DFT results

Compound & Symmetry & Case & Functional & Remark & Calculated maximum gap around the Fermi energy [eV] \\
\hline
Sb$_2$Se$_2$Te & #166 & Au at the Sb position (Au$_{Sb}$), 1 in 26 & RS-DDH & doubtful: the k-mesh, or the interpolation on it, may be too coarse & 0.515 \\